First-principles data

Rh(CO)(ads) → Rh(ads) + CO(ads) on Rh(111) was studied in optB88-vdW//rev-vdW-DF2 (remark: this method puts whole depositions too far uphill), where its reaction energy with each species adsorbed separately equals 0.18 eV.